Computed values

| Crystal | Space group | Theory | Highest phonon frequency ω_max [cm⁻¹] | Zone-center wavenumber νLO of the highest longitudinal mode [cm⁻¹] | Average phonon frequency ⟨ω⟩ [cm⁻¹] | First-moment Debye temperature [K] | Maximum phonon gap width Δω_max [cm⁻¹] | Zero-point energy [meV/atom] |
|---|---|---|---|---|---|---|---|---|
| KBe2(BO3)F2 | R-3c, rhombohedral | r2SCAN | 1422 | 1412 | 527 | 1011 | 245 | 98.1 |